Formula & Case & Functional & Remark & Result \\
\hline
amorphous Ga-Zn oxide (Ga:Zn = 5:1) & Ga atom (neighbours O at 1.81, 1.82, 1.83 and 1.89 Å; nearest metal Ga at 3.14 Å; 2.42 Å from the defect) at interstitial H (charge +1; as a hydroxyl; nearest metals Ga at 2.4 Å, Ga at 2.4 Å, Ga at 2.8 Å, Ga at 3.0 Å and Ga at 3.1 Å) & DFT (r2SCAN) & such values missed their lab check; a learned potential made the glass & ⁷¹Ga NMR quadrupolar coupling parameter C_Q 14.8 MHz; asymmetry parameter of the nuclear quadrupole interaction 0.71 \\
a-In–Ga–Zn–O with cation ratio In:Ga:Zn = 1:2:1 & Ga atom (bonded to 4 O; to 5 O without the defect; 2.49 Å from the defect) at an O vacancy (charge 0; the missing O was bonded to 2 In, 1 Ga and 1 Zn; nearest metals Zn at 1.7 Å, In at 2.1 Å, In at 2.1 Å, Ga at 2.5 Å and In at 3.3 Å) & LAK on r²SCAN geometries & such values missed their lab check; a learned potential made the glass & ⁷¹Ga NMR quadrupolar coupling parameter C_Q 11.9 MHz \\
amorphous Ga-Zn oxide (Ga:Zn = 2:1) & Ga atom (bonded to 4 O at 1.83 to 1.89 Å), defect-free, quenched sample 8 & LAK on r²SCAN geometries & such values missed their lab check; a learned potential made the glass & ⁷¹Ga NMR quadrupolar coupling parameter C_Q 19.0 MHz \\
Ga2O3 (amorphous) & Ga atom (bonded to 4 O at 1.79 to 1.93 Å) (the higher in coupling of 2 such), defect-free, melt-quenched sample 6 & LAK on r²SCAN geometries & such values missed their lab check; a learned potential made the glass & ⁷¹Ga NMR quadrupolar coupling parameter C_Q 21.1 MHz \\